Computed values

1. GdNiGe in Pnma, no. 62: r2SCAN formation energy -0.76 eV per atom